{"compound": "InBN2", "space_group": "P-4m2", "method": "r²SCAN", "CBM effective mass [m_0]": 0.19}